According to r2SCAN+D3(BJ), Au₃Ga₃SSe₅ (#8) (at the lattice parameters of In₃Ga₃SSe₅) has a mean density of states in a window of roughly ±0.4 eV centred on E_F of 0.293 states/eV per atom.
At the mBEEF level, Pb₆S₂SeTe₃ (#12) (remark: doubtful: it includes the strain energy of another functional's geometry) shows an E_f of -0.46 eV/atom.